{"formula": "AlAgIrMg", "sg": "F-43m", "case": "on the lattice of MgIrRhAl", "xc": "rev-vdW-DF2", "lowest zone-center optical phonon frequency (negative if imaginary) [cm-1]": 142.8}
{"formula": "PbScAgO4", "sg": "I-4", "xc": "SevenNet-l3i5 (machine-learned potential)", "Hill-averaged shear modulus G_H [GPa]": 8.55, "modulus of elasticity (Hill average) [GPa]": 24.03, "elastic stiffness constant C11 [GPa]": 43.21, "elastic stiffness constant C12 [GPa]": 36.67, "elastic stiffness constant C13 [GPa]": 44.12, "elastic stiffness constant C33 [GPa]": 69.40}
{"formula": "BaSrAgBi", "sg": "F-43m", "case": "+4.5% biaxial strain in the (111) plane, other dimensions held", "xc": "hybrid DFT (HSE06)", "average nearest-neighbor distance [Å]": 3.561, "smallest first-neighbour distance of silver [Å]": 3.537, "maximum distance from Ag to its first-shell neighbors [Å]": 3.734}
{"formula": "Ir2Mn", "sg": "Cmmm", "case": "+3.6% uniaxial strain along [010]", "xc": "DFT (r2SCAN)", "remark": "doubtful: two programs disagree under PBEsol", "magnetic moment [Bohr magnetons per atom]": 0.9}
{"formula": "Cd2RbBO3BrCl", "sg": "R3", "xc": "DFT (r2SCAN)", "average electron effective mass [m_e]": 0.50}
{"formula": "Au2Ni3Sn2", "sg": "R-3m", "xc": "r2SCAN+rVV10", "formation energy [eV/atom]": -0.1}
{"formula": "TaScCa2O6", "sg": "P4/mmm", "xc": "SOGGA", "average electron effective mass [m_e]": 0.56}
{"formula": "GaB2P3", "sg": "P3m1", "xc": "DFT (PBEsol)", "volume per atom [Å^3/atom]": 14}
{"formula": "AgAlO2", "sg": "P63/mmc", "xc": "DFT (r2SCAN)", "a [Å]": 2.880, "lattice parameter c [Å]": 12.26, "density [g/cm^3]": 6.293, "average nearest-neighbor distance [Å]": 1.966, "shortest Ag–X distance (X any atom) [Å]": 2.110, "lab value": "a = 2.896, c = 12.219 Å (2H, single crystal, X-ray diffraction)"}
{"formula": "Ti6AlSb2", "sg": "P-62m", "case": "on the lattice of Ti6SnSb2", "xc": "r2SCAN+SOC", "calculated E_g [eV]": 0.0}
{"formula": "Mg2SrH6", "sg": "P-31m", "xc": "DFT (PBEsol)", "volume per atom [Å^3/atom]": 13}
{"formula": "AgRuO4", "sg": "I-4", "xc": "DFT (r2SCAN)", "remark": "doubtful: it relaxed to a cell whose proportions differ from the given one's by over 8%", "volume per atom [Å^3/atom]": 16}
{"formula": "RhLuF6", "sg": "R-3", "xc": "PET-MAD-S 1.6+D3(BJ) (machine-learned potential)", "elastic stiffness constant C44 [GPa]": 43.27, "Hill-averaged Poisson ratio": 0.138, "isotropic aggregate V_P [km s⁻¹]": 3.062, "polycrystalline shear wave velocity [km s⁻¹]": 1.984, "θ_D from elastic constants [K]": 270.1}
{"formula": "Ba2N2H", "sg": "C2/c", "case": "+1% biaxial strain in the (001) plane", "xc": "hybrid DFT (HSE06)", "calculated E_g [eV]": 0.0}
{"formula": "CuInSn", "sg": "F-43m", "xc": "PET-OMat-S (machine-learned potential)", "isotropic aggregate V_P [km s⁻¹]": 3.424, "polycrystalline shear wave velocity [km s⁻¹]": 1.587, "θ_D from elastic constants [K]": 190.0}
{"formula": "Ca3MgO4", "sg": "Cmmm", "case": "+0.8% uniaxial strain along [001]", "xc": "DFT-LDA", "calculated E_g (direct) [eV]": 3.810}